Task: estimate the DFT (PBEsol) result for Cu substituting for Sc at the Σ11 (113)[1-10] symmetric tilt grain boundary in L12 Al3Sc (0.9 solute atoms per nm²) (remark: not checked against measurements).
Answer: segregation energy from the same sort of site in bulk Al3Sc (negative if bound) (most stable site) -1.00 eV